Simulation summary

MnNa4Cl5 (Cmcm) by r2SCAN+U+rVV10 -> volume 21.6 Å³/atom
mcconnellite (CrCuO2) by r2SCAN+U -> density 5.62 g/cm³, energy above competing phases -53 meV/atom
O3-type CoNaO2 by r2SCAN+rVV10 -> net moment 0.00 μB/atom
Ir2ScNa3O9 (P-3m1) by r²SCAN -> energy of formation -1.60 eV/atom
TiBa3S5 (P63/mcm) by HSE -> computed band gap 0.00 eV
Sr2NiO3Cl (P4/nmm) by r²SCAN -> density 4.92 g/cm³, energy above competing phases 8 meV/atom, cohesive energy 4.93 eV/atom, states at Fermi level 0.17 per eV per atom
KNbWO6 (Ima2) by DD-r2SCANH with spin-orbit coupling -> excess of the least direct gap over the band gap by DD-r2SCANH 0.01 eV
Ni6SiAs2 (P-62m) by GGA-PBE -> bulk modulus 168 GPa
schreibersite (Fe3P), transition: Curie by PBE force theorem, mean field -> mean-field Curie temperature by the force theorem 1326 K
vacancy-ordered double perovskite Cs2GeCl6 (Fm-3m) by GGA-PBE -> density 3.08 g/cm³, energy above competing phases -21 meV/atom, cohesive energy 2.98 eV/atom; vs lab value: density = 3.45 g/cm³ ((NH4)2PtCl6 type, single crystal)
Au4Y (I4/m) by r²SCAN -> density 15.21 g/cm³, energy above competing phases -13 meV/atom, cohesive energy 4.18 eV/atom, states at Fermi level 0.30 per eV per atom
RhPtCa2O6 (C2/m) by r²SCAN -> density 7.00 g/cm³, energy above competing phases 0 meV/atom, cohesive energy 5.09 eV/atom
Ni4EuSrP4 (P4/mmm) by r²SCAN -> bulk modulus 88 GPa
Co4Na3S8 (P-3m1) by GGA-PBE -> volume 17.4 Å³/atom
Na3PO4 (I-42m) by HSE -> net moment 0.00 μB/atom
Cs2MgSiS4 (C2) by GGA-PBE -> volume 33.2 Å³/atom
OsSmSi3 (I4mm) by GGA-PBE -> volume 17.8 Å³/atom
Zn2CuCsSe3 (P42/mmc) by HSE -> computed band gap 1.25 eV
TiCs2S4 (C2221) by r2SCAN+rVV10 -> volume 28.4 Å³/atom
PaB12 (Fm-3m) by r²SCAN -> energy of formation -0.30 eV/atom
α-TeO2 by r2SCAN+U -> net moment 0.00 μB/atom
Co3OF4 (Cmcm), u: 7.2, double counting: following, kelvin: 600 by PBEsol+DMFT at 600 K with U = 7.2 eV, paramagnetic -> paramagnet's gap by DMFT 4.4 eV, paramagnet's largest lasting local moment along one axis by DMFT 2.9 μB, largest instantaneous local moment along one axis by DMFT 2.93 μB
RbClF4 (I4/mcm) by r²SCAN -> volume 18.7 Å³/atom
RbFe2O2(PO4) (I-42d) by r²SCAN -> volume 18.2 Å³/atom